Computed values

1. V_O in amorphous In-Ga-O (In:Ga = 2:1 at. ratio), 180-atom cell, configuration 2, Fermi energy at the conduction band edge, ½O₂ reference: r2SCAN (remark: a learned potential made the glass; not checked against measurements; the neutral vacancy may ionise in a larger cell) site-minimum formation energy, charge 0 2.89 eV
2. amorphous In-Zn oxide (In:Zn = 5:1), O atom (bonded to 3 In and 1 Zn; 2.86 Å from the defect) at interstitial H (charge -1; as H on metal; nearest metals Zn at 1.7 Å, In at 1.9 Å, In at 2.3 Å, In at 3.1 Å and In at 3.4 Å): HSE06 on r2SCAN geometries (remark: such values missed their lab check; a learned potential made the glass; usually not the lowest form at this charge) ¹⁷O quadrupolar coupling constant C_Q 1.37 MHz
3. RhSi (rhodium silicide) in No. 62, C at an interstitial site, preferred site, C with 3 Si and 2 Rh as neighbors, host Si displaced from regular lattice positions, CH₄ as C source and H₂ as by-product: r2SCAN (remark: not checked against measurements) solution energy without ZPE correction 4.57 eV, E_sol (with ZPE) 4.02 eV
4. HfSi₂ (hafnium disilicide) in No. 63, C49 structure, axes c < a < b, in shear on (100) along [001], other stresses relaxed: RPBE (remark: the same calculation in r2SCAN missed its lab check; in r2SCAN an instability sets in before the peak) ideal shear strength (ISS) taken as the first peak in true stress 15.7 GPa
5. m-HfO₂(010) clad between Pt(111) electrode layers, Hf atom (bonded to 6 O at 2.01 to 2.23 Å and 1 Pt at 3.43 Å; 2.2 Å from the defect's centre; 2.6 Å into the monoclinic HfO2(010) from the electrode's outer plane) at an O vacancy (4.1 Å into the monoclinic HfO2(010) from the electrode's outer plane) in a stack: r2SCAN (remark: one small model of the interface; atoms move off their sites; the defect has rebonded away from its first site) Bader partial charge q of hafnium (ground state) 2.62 e, electron gain on the core-hole atom in bands within about 1 eV of the Fermi level 0.21
6. Ga₂O₃(010) (β phase, bare surface), ligand transfer O* + CCl4 → O-CCl3* + Cl*, which hands Cl to a top Ga atom (originally bonded to 3 O), surface unit cell of 1.37 nm²: HSE06-D3(BJ)//r2SCAN+rVV10 (remark: not checked against measurements; includes a rearrangement of the surface; its electronic state is in doubt; the path was followed in a higher electronic state; the surface is metastable, as it has a lower form) reverse barrier 2.88 eV
7. gas-phase reaction Ir(hfac)(CO) + CH₃CH₂I → Ir(C₂H₅)(hfac)I(CO), hfac: hexafluoroacetylacetonate: ωB97M-V//ωB97X-D3(BJ) ratio of the Eckart tunneling-corrected to the uncorrected rate constant for the highest TS at 100 °C 1, ratio of the Eckart tunneling-corrected to the uncorrected rate constant for the highest TS at 200 °C 1, ratio of the Eckart tunneling-corrected to the uncorrected rate constant for the highest TS at 300 °C 1, ratio of the Eckart tunneling-corrected to the uncorrected rate constant for the highest TS at 400 °C 1
8. an O vacancy with added H near the interface of amorphous La2O3 on amorphous SiO2, 6.1 Å into the amorphous La2O3 from interface 1: HISS (remark: one site in one model; the passivant doesn't stay bonded at the defect; includes a wider rearrangement of the stack; its depth differs with its charge; the same calculation in HSE06 missed its lab check) thermodynamic transition level ε(+3/+1) relative to the valence band maximum of amorphous La₂O₃ 3.42 eV
9. amorphous InGaZnO_x (In/Ga/Zn molar ratio 1/2/1), O atom (bonded to 1 In, 1 Ga and 1 Zn at 1.81 to 2.11 Å) (the lower in coupling of 2 such), pristine, quenched model 7: LAK on r2SCAN geometries (remark: such values missed their lab check; a learned potential made the glass) ¹⁷O quadrupolar coupling constant C_Q -3.41 MHz
10. the reaction Ni(CH2CHCH2)(Cp)* → Ni(Cp)* + CH2CHCH2* on Ni/Si-terminated NiSi(111) precovered with 2.6 Si per nm², 1.16 nm² cell: harmonic transition-state theory on optB88-vdW//rev-vdW-DF2 (remark: the same calculation in rev-vdW-DF2 missed its lab check on clean surfaces' barriers; may be too fast, as any rise to the separated fragments isn't counted) base-10 logarithm of the forward reaction rate constant in s⁻¹ at 200 °C 8.0, base-10 logarithm of the forward reaction rate constant in s⁻¹ at 300 °C 8.9, base-10 logarithm of the forward reaction rate constant in s⁻¹ at 400 °C 9.6
11. amorphous InGaZnO_x (In/Ga/Zn molar ratio 2/1/3), O atom (bonded to 1 In and 2 Zn; 3.04 Å from the defect) at an O vacancy (charge +2; the missing O was bonded to 2 In and 2 Zn; nearest metals Zn at 2.1 Å, In at 2.3 Å, In at 2.3 Å, Zn at 2.4 Å and Zn at 3.5 Å): r2SCAN (remark: not checked against measurements; a learned potential made the glass; without the cell's charged background, about 0.2 eV higher per unit of positive charge; with the core hole its sign may differ) O 1s binding energy shift in the initial-state approximation, relative to the O mean in the pristine film 0.23 eV, O 1s binding energy shift in the initial-state approximation, relative to the same atom without the defect 0.32 eV
12. Au (gold) in No. 225, vacancy-assisted Bi migration, on the Au sublattice, in a pair with one Au vacancy: r2SCAN QTAIM (Bader) net atomic charge of Bi at the saddle point 0.78 e, transition-state bismuth magnetic moment 0 Bohr magnetons, saddle-point relaxation volume 6.7 Å3, minimum Bi-Au distance at the transition state 2.92 Å